Calculated properties

Ge₂Se₃S (P1) by GGA-PBEsol → directionally averaged hole effective mass (harmonic mean) 2.747 m_e
In₅AlP₆ (P4̄m2) by GGA-PBEsol → a-axis length 4.110 Å, lattice parameter c 17.40 Å
1T-titanium(IV) selenide, two-dimensional (2D) nanosheet, 2L by LDA → vacuum work function 5.6 eV
InAlPSb (Pmm2) by GGA-PBEsol → a-axis length 4.205 Å, unit cell dimension b 4.274 Å, lattice parameter c 6.004 Å
GeSiO₄(100) surface (P4̄2₁m), film 6.5 angstroms in thickness by GGA-PBEsol → valence band maximum below the vacuum level 8.5 eV
TiO (titanium(II) oxide), (101̄1) slab, ~7 Å thick, outermost O replaced by N by GGA-PBEsol → average nearest-neighbor distance 1.940 Å, out-of-plane distance between the outermost atoms 6.414 Å, distance from a substituent to the closest unsubstituted atom of the slab 1.841 Å
Ni₂In₃(0001) surface (P3̄m1), film 15.7 angstroms in thickness by LDA → theoretical VBM–CBM gap 0.0 eV
CuBiSCl₂(100) surface (Cmcm), film 6.0 angstroms in thickness by r2SCAN+D3(BJ) → E_vac − E_CBM 4.5 eV
Zr₂Ta₃ (R3̄m) by SevenNet-0 (machine-learned potential) → formation energy 0.1 eV per atom
MgZnSiO₄ (Imma), In atom occupying a Si lattice site (InSi), 1 of 8 replaced by PET-OMat-S (machine-learned potential) → substitution energy E_sub 3.5 eV
TaNb₂N₃ (P6̄m2), neutral vacancy on the N sublattice (VN) (next to 3 Nb and 3 Ta), supercell size: 24 atoms, reference: pure elements by PET-MAD-S 1.6 (machine-learned potential) → formation energy E_f 3.6 eV
BiSbTe₃ (R3m), two-dimensional (2D) nanosheet, 1L by PBEsol+D3(BJ) → effective mass of electrons 0.09 m_e
InAl₇N₄P₄ (Cm) by PET-MAD-S 1.6 (machine-learned potential) → bulk modulus B 125 GPa
fcc nickel(001) surface, film 21.1 angstroms in thickness by r²SCAN → magnetization M 0.7 Bohr magnetons per atom
tetragonal barium dioxide (I4/mmm) by r²SCAN → formation energy -2.1 eV per atom; vs expt.: formation enthalpy -630 kJ/mol (tetragonal, 298 K)
Li11Mg (P-6m2), neutral B interstitial, 48-atom cell, Li-rich by PW91 (remark: doubtful: it includes the strain energy of another functional's geometry) → formation energy E_f 1.5 eV